Simulation summary

At the r2SCAN meta-GGA level, the (210) surface of WRuSi (Pnma) shows a surface energy of 2.4 J m-2. At the r2SCAN meta-GGA level, Ga2Al3SeI9 (R-3) shows a V/N of 42 A^3/atom. According to r2SCAN meta-GGA, InTiS2 (P63/mmc) has a V/N of 21 A^3/atom. According to HSE06 hybrid DFT, TiVCrAl (F-43m) has a mean linear thermal expansivity at T = 300 K from fully quasi-harmonic HSE06 phonons of 9.8 10⁻⁶/K and a degree of cancellation of the positive part of the thermal expansion by negative-γ phonon modes at 300 K with the HSE06 hybrid functional of 0.00 %.